Within PBEsol, N2ScZr (space group P4/mmm) is found to have a DOS within ~0.2 eV of E_F of 0.219 states/eV per atom and an average band velocity magnitude at E_F of 8.835 10⁵ m/s. Within revTPSS, C2Ga2NbZr3 (space group P3m1) (on the lattice of Zr3NbAl2C2) is found to have a calculated bandgap energy of 0.00 eV. Ge2InO7Sc (space group C2) was studied in HSE06, where its cell volume per atom equals 12.7 Å³/atom. Within BEEF-vdW, LiPd6Pt4Zn (space group I4/mmm) is found to have a calculated bandgap energy of 0.00 eV. Within r²SCAN, Ca3O9Sc4 (space group R3) (on the lattice of Sr3Sc4O9) (remark: without LO-TO splitting) is found to have a highest Γ-point phonon frequency of 673 cm⁻¹. Within HSE06+D3(BJ), As3I4PTe4 (space group P3m1) is found to have a calculated E_g^dir of 1.463 eV. Within r²SCAN, Al8CoFeHf2 (space group I4/mmm) is found to have an enthalpy of formation of -0.30 eV/atom. VNbAs2P2 (space group Cm) was studied in AM05 (remark: doubtful: it includes the strain energy of another functional's geometry), where its enthalpy of formation equals -0.59 eV/atom. Within LDA, SnGe6C (space group P3m1) is found to have a calculated bandgap energy of 0.00 eV. Within MACE-MPA-0 (machine-learned potential), D03 triiron silicide (-3.6% uniaxial strain along [110], other dimensions held) (remark: without LO-TO splitting) is found to have a highest Γ-point phonon frequency of 340 cm⁻¹. B2Ga (space group P6/mmm) (on the lattice of AlB2) was studied in r²SCAN, where its lowest optical phonon frequency at Γ (imaginary shown as negative) equals 168.5 cm⁻¹. LuWN3 (space group Ama2) was studied in PBEsol, where its cell volume per atom equals 14.0 Å³/atom.